## NiPdSi2 [P21/m, #11], helium interstitial (He_{i})
r²SCAN results
binding energy of an extra helium atom to the host lattice: -3.17 eV
volume change on inserting one He atom: 6.9 Å³
He-induced change in net cell magnetic moment (one atom added): 0.00 μB

## YHfN2 [R-3m, #166], helium interstitial (He_{i})
r²SCAN results
binding energy of an extra helium atom to the host lattice: -3.10 eV
volume change on inserting one He atom: 4.5 Å³
He-induced change in net cell magnetic moment (one atom added): 0.00 μB

## La2C2Te [C2/c, #15], helium interstitial (He_{i})
r²SCAN results
binding energy of an extra helium atom to the host lattice: -0.98 eV
volume change on inserting one He atom: 6.4 Å³
He-induced change in net cell magnetic moment (one atom added): 0.00 μB

## NbRh2 [Cmmm, #65], helium interstitial (He_{i})
r²SCAN results
remark: in a cell of 24 atoms
binding energy of an extra helium atom to the host lattice: -4.06 eV
volume change on inserting one He atom: 8.2 Å³

## Ca2PdIn8 [P4/mmm, #123], helium interstitial (He_{i})
r²SCAN results
binding energy of an extra helium atom to the host lattice: -0.70 eV
volume change on inserting one He atom: 5.0 Å³
He-induced change in net cell magnetic moment (one atom added): 0.00 μB

## InIr2O6 [P21/m, #11], helium interstitial (He_{i})
r²SCAN results
binding energy of an extra helium atom to the host lattice: -1.22 eV
volume change on inserting one He atom: 4.0 Å³
He-induced change in net cell magnetic moment (one atom added): 0.00 μB

## MgIn2GeN4 [I-42m, #121], helium interstitial (He_{i})
r²SCAN results
remark: in a cell of 16 atoms
binding energy of an extra helium atom to the host lattice: -1.63 eV
volume change on inserting one He atom: 4.1 Å³

## Ti4AlC3 [P63/mmc], interstitial He
r²SCAN results
binding energy of an extra helium atom to the host lattice: -2.44 eV
volume change on inserting one He atom: 5.3 Å³
He-induced change in net cell magnetic moment (one atom added): 0.00 μB